Q: What does r2SCAN give for KCuVN2 (P-4m2) (-1.5% biaxial strain in the (001) plane) (remark: doubtful)?
A: The spin polarization near EF is 87.54 % and the largest local spin magnetic moment μ_spin is 1.099 Bohr magnetons.